Compound  Space group  Case  experimental value  Theory  Result
YSc2AlN4  Cccm  -  -  DFT-PBE  density 4.616 g/cc; mean nearest-neighbor separation 2.206 angstrom; a-axis lattice constant 6.469 angstrom; lattice constant b 9.002 angstrom; unit-cell parameter c 6.469 angstrom
tantalum  Im-3m  -  density 16.6 g/cm³ (cubic), a = 3.31 Å (bcc)  DFT-PBEsol  density 17.03 g/cc; mean nearest-neighbor separation 2.841 angstrom; a-axis lattice constant 3.280 angstrom; average distance from the Ta site to its 8 nearest neighbors 2.841 angstrom
Ga2NSb  P3m1  -  -  DFT-PBE  density 5.737 g/cc; mean nearest-neighbor separation 2.175 angstrom; a-axis lattice constant 3.712 angstrom; unit-cell parameter c 6.674 angstrom; average distance from the Sb site to its 4 nearest neighbors 2.653 angstrom
Cd5SSe4  I-4m2  -  -  DFT-PBEsol  density 5.490 g/cc; mean nearest-neighbor separation 2.607 angstrom; a-axis lattice constant 4.273 angstrom; unit-cell parameter c 30.14 angstrom; average distance from the Cd site to its 4 nearest neighbors 2.615 angstrom
In4GaSc3N8  P3m1  -  -  DFT-r2SCAN  density 5.488 g/cc; mean nearest-neighbor separation 2.093 angstrom; a-axis lattice constant 3.502 angstrom; unit-cell parameter c 22.10 angstrom; average distance from the Sc site to its 4 nearest neighbors 2.103 angstrom
Ag6AlBi  Pmm2  -  -  DFT-PBE  density 9.515 g/cc; mean nearest-neighbor separation 2.891 angstrom; a-axis lattice constant 4.725 angstrom; lattice constant b 6.457 angstrom; unit-cell parameter c 5.051 angstrom; average distance from the Al site to its 12 nearest neighbors 2.949 angstrom
AuBiZr2O6  P4/mmm  -  -  DFT-PBEsol  density 8.368 g/cc; mean nearest-neighbor separation 2.198 angstrom; a-axis lattice constant 4.028 angstrom; unit-cell parameter c 8.370 angstrom; average distance from the Bi site to its 12 nearest neighbors 2.723 angstrom
HgSbSe2  R-3m  -  -  DFT-PBEsol  density 8.053 g/cc; mean nearest-neighbor separation 2.902 angstrom; a-axis lattice constant 4.138 angstrom; unit-cell parameter c 20.03 angstrom; average distance from the Hg site to its 6 nearest neighbors 2.941 angstrom
ZrNbN2  R-3m  -  -  DFT-r2SCAN  density 7.751 g/cc; mean nearest-neighbor separation 2.245 angstrom
rock-salt AgF  Fm-3m  -  density 7.076 g/cm³ (293 K), a = 4.92 Å (cF8)  DFT-PBEsol  density 7.255 g/cc; mean nearest-neighbor separation 2.440 angstrom; a-axis lattice constant 4.879 angstrom; average distance from the F site to its 6 nearest neighbors 2.440 angstrom
Ru2GeSi  P21  -  -  DFT-PBE  density 9.002 g/cc; mean nearest-neighbor separation 2.428 angstrom; a-axis lattice constant 4.807 angstrom; lattice constant b 4.817 angstrom; unit-cell parameter c 4.827 angstrom; ∠(a, c) of the conventional cell 91.06 degrees
TiZr2  P63/mmc  -  -  DFT-PBE  density 5.858 g/cc; mean nearest-neighbor separation 2.941 angstrom; a-axis lattice constant 5.706 angstrom; unit-cell parameter c 9.262 angstrom; average distance from the Zr site to its 6 nearest neighbors 2.869 angstrom
Cs4GaNbBr12  R-3m  -  -  DFT-PBE  density 3.884 g/cc; mean nearest-neighbor separation 2.808 angstrom; a-axis lattice constant 7.921 angstrom; unit-cell parameter c 39.02 angstrom; average distance from the Ga site to its 6 nearest neighbors 2.598 angstrom
ZrAg  R-3m  -  -  DFT-PBEsol  density 8.610 g/cc; mean nearest-neighbor separation 2.964 angstrom; a-axis lattice constant 2.964 angstrom; unit-cell parameter c 15.14 angstrom; minimum distance from Ag to any other atom 2.964 angstrom
ZrZn3  Pm-3m  -  -  DFT-PBEsol  density 7.410 g/cc; mean nearest-neighbor separation 2.834 angstrom; a-axis lattice constant 4.008 angstrom; average distance from the Zr site to its 12 nearest neighbors 2.834 angstrom
BiGaO3  Imma  -  -  DFT-PBEsol  density 9.308 g/cc; mean nearest-neighbor separation 2.069 angstrom; a-axis lattice constant 5.442 angstrom; lattice constant b 7.744 angstrom; unit-cell parameter c 5.532 angstrom; minimum distance from Bi to any other atom 2.397 angstrom
BiSbO4  Cmmm  -  -  DFT-r2SCAN  density 7.655 g/cc; mean nearest-neighbor separation 2.046 angstrom; a-axis lattice constant 7.138 angstrom; lattice constant b 7.343 angstrom; unit-cell parameter c 3.267 angstrom; average distance from the Sb site to its 6 nearest neighbors 2.029 angstrom
YAg2B2C  I4/mmm  -  -  DFT-PBEsol  density 7.019 g/cc; mean nearest-neighbor separation 1.946 angstrom; a-axis lattice constant 3.732 angstrom; unit-cell parameter c 11.49 angstrom; average distance from the Ag site to its 4 nearest neighbors 2.349 angstrom
InGaSb2  P3m1  -  -  DFT-PBEsol  density 5.621 g/cc; mean nearest-neighbor separation 2.703 angstrom; a-axis lattice constant 4.468 angstrom; unit-cell parameter c 21.94 angstrom; average distance from the Ga site to its 4 nearest neighbors 2.692 angstrom
bismuth selenochloride  Pnma  pressurized to 6 GPa  -  DFT-PBE  density 7.013 g/cc; mean nearest-neighbor separation 2.823 angstrom; shortest Bi–X distance (X in the first shell) 2.780 angstrom; maximum first-shell bond length around bismuth 3.010 angstrom; volume change -26.74 %
cubic SrRuO3  Pm-3m  at 5 GPa  SrRuO3 (orthorhombic, Pnma) at ambient pressure: density 6.484 g/cm³  DFT-PBEsol  density 6.776 g/cc; mean nearest-neighbor separation 2.096 angstrom; minimum distance from Ru to any other atom 1.935 angstrom
CoIr  P-3m1  -  -  DFT-PBEsol  density 16.68 g/cc; mean nearest-neighbor separation 2.489 angstrom; a-axis lattice constant 2.647 angstrom; unit-cell parameter c 8.242 angstrom; average distance from the Co site to its 12 nearest neighbors 2.568 angstrom
LaCuTi2O6  P4/mmm  -  -  DFT-PBE  density 5.540 g/cc; mean nearest-neighbor separation 2.091 angstrom; a-axis lattice constant 3.868 angstrom; unit-cell parameter c 7.896 angstrom; average distance from the Cu site to its 12 nearest neighbors 2.822 angstrom
ZrNbF6  Fm-3m  +3% biaxial strain in the (001) plane  -  DFT-PBEsol  density 3.351 g/cc; mean nearest-neighbor separation 2.079 angstrom; shortest Zr–X distance (X in the first shell) 2.048 angstrom; maximum first-shell bond length around zirconium 2.109 angstrom; lattice strain perpendicular to the (001) planes -0.433 %
PbZn3Se2Te2  Pm  -  -  DFT-PBE  density 5.787 g/cc; mean nearest-neighbor separation 2.599 angstrom; a-axis lattice constant 7.275 angstrom; lattice constant b 4.303 angstrom; unit-cell parameter c 14.99 angstrom; ∠(a, c) of the conventional cell 93.25 degrees
ThRu2Sn2  I4/mmm  -  -  DFT-r2SCAN  density 10.33 g/cc; mean nearest-neighbor separation 2.757 angstrom; a-axis lattice constant 4.532 angstrom; unit-cell parameter c 10.51 angstrom; average distance from the Sn site to its 5 nearest neighbors 2.622 angstrom
TaV2N3  I4/mmm  -  -  DFT-r2SCAN  density 9.438 g/cc; mean nearest-neighbor separation 2.025 angstrom; a-axis lattice constant 2.999 angstrom; unit-cell parameter c 12.71 angstrom; average distance from the V site to its 6 nearest neighbors 2.126 angstrom
MgCdZnO3  P1  P1 order with 53% unlike pairs  -  DFT-PBEsol  density 5.226 g/cc; mean nearest-neighbor separation 2.002 angstrom; a-axis lattice constant 6.376 angstrom; lattice constant b 6.737 angstrom; unit-cell parameter c 8.617 angstrom
Y3AlN4  Pm-3m  -  -  DFT-PBEsol  density 5.481 g/cc; mean nearest-neighbor separation 2.366 angstrom; a-axis lattice constant 4.732 angstrom; average distance from the Y site to its 6 nearest neighbors 2.366 angstrom
In2TeS  P4/mbm  -  -  DFT-PBEsol  density 5.869 g/cc; mean nearest-neighbor separation 2.731 angstrom; a-axis lattice constant 8.029 angstrom; unit-cell parameter c 6.834 angstrom
TaNb3Sb4  Pmm2  -  -  DFT-PBE  density 9.162 g/cc; mean nearest-neighbor separation 2.805 angstrom; a-axis lattice constant 3.731 angstrom; lattice constant b 3.753 angstrom; unit-cell parameter c 12.26 angstrom; average distance from the Sb site to its 6 nearest neighbors 2.815 angstrom
Li2Ga  P-62m  -  -  DFT-PBEsol  density 2.954 g/cc; unit-cell parameter c 2.618 angstrom